Simulation summary

[r2SCAN] Sr4Mg8In3Ga3Al2N16 in Pm: Young modulus = 164 GPa